Computed values

ZrTeSe in P1, P1-type order, 54% pairs of dissimilar atoms | BLYP | mean density of states in a window of roughly ±0.4 eV centred on EF: 0.341 states/eV per atom
Mn2Co21B6 in Fm-3m, under 1.5 GPa | GGA-PBEsol | mean density of states in a window of roughly ±0.4 eV centred on EF: 1.223 states/eV per atom | spin polarization around the Fermi energy: -18.40 % | maximum spin magnetic moment on a single atom: 2.287 Bohr magnetons